First-principles data

With HSE, we obtain for Ac3PdO6 (actinium palladium oxide) [P-1] a max abs(m) in Pd atomic spheres of 0.46 μ_B and a max abs(m) in O atomic spheres of 0.19 μ_B.

Calculations on Na3MoBr7 (sodium molybdenum bromide) [Cm] with HSE yield a max abs(m) in Mo atomic spheres of 1.52 μ_B.

Calculations on MnCl2F [C2/m] with HSE yield a max abs(m) in Mn atomic spheres of 3.44 μ_B.

Calculations on In2CrF6 (indium chromium fluoride) [C2/m] with HSE yield a max abs(m) in Cr atomic spheres of 2.42 μ_B.

With HSE, we obtain for MnCrO4 [P2/c] a max abs(m) in Mn atomic spheres of 2.67 μ_B and a max abs(m) in Cr atomic spheres of 1.74 μ_B.

With HSE, we obtain for Zn5Co19O32 (zinc cobalt oxide) [R3m] a max abs(m) in Co atomic spheres of 2.48 μ_B.

Calculations on Ba2SrSbO6 [R-3] with HSE yield a max abs(m) in O atomic spheres of 0.17 μ_B.

With HSE, we obtain for TiRh2P12 [C2/c] a max abs(m) in Ti atomic spheres of 0.52 μ_B.

With HSE, we obtain for LiYMo3O8 (lithium yttrium molybdenum oxide) [P3m1] a max abs(m) in Mo atomic spheres of 1.02 μ_B.

With HSE, we obtain for C-type FeP3O9 a max abs(m) in Fe atomic spheres of 4.14 μ_B.

With HSE, we obtain for Fe3TiO6 (iron titanium oxide) [P1] a max abs(m) in Fe atomic spheres of 3.95 μ_B.

With HSE, we obtain for Fr2AlTe3O12 [R-3m] a max abs(m) in O atomic spheres of 0.15 μ_B.

Calculations on BaLa4Cu5O12 (barium lanthanum copper oxide) [P4/m] with HSE yield a max abs(m) in Cu atomic spheres of 0.67 μ_B.

Calculations on Sr2Cu3O4I2 [I4/mmm] with HSE yield a max abs(m) in Cu atomic spheres of 0.73 μ_B.

With HSE, we obtain for Cu3TiCl2F6 [C2/m] a max abs(m) in Cu atomic spheres of 0.85 μ_B.

With HSE, we obtain for MnSnO4 (manganese tin oxide) [Cmmm] a max abs(m) in Mn atomic spheres of 2.67 μ_B.

With HSE, we obtain for Mn3CrP6Te2O24 [P1] a max abs(m) in Mn atomic spheres of 4.16 μ_B and a max abs(m) in Cr atomic spheres of 2.41 μ_B.

Calculations on NaFeBr3 (sodium iron bromide) [Ama2] with HSE yield a max abs(m) in Fe atomic spheres of 3.53 μ_B.

Calculations on AgMgHg2F8 (silver magnesium mercury fluoride) [P-1] with HSE yield a max abs(m) in Ag atomic spheres of 0.62 μ_B.

With HSE, we obtain for CdMnH2Cl8 [C2/m] a max abs(m) in Mn atomic spheres of 3.17 μ_B.

Calculations on La2Ce3YN6 [C2/m] with HSE yield a max abs(m) in Ce atomic spheres of 0.81 μ_B.

With HSE, we obtain for Cs2CrBr6 (cesium chromium bromide) [Fm-3m] a max abs(m) in Cr atomic spheres of 2.89 μ_B.

Calculations on ericlaxmanite (Cu4O(AsO4)2) with HSE yield a max abs(m) in Cu atomic spheres of 0.77 μ_B and a max abs(m) in O atomic spheres of 0.18 μ_B.

With HSE, we obtain for BiMnBr5 [C2/c] a max abs(m) in Mn atomic spheres of 4.43 μ_B.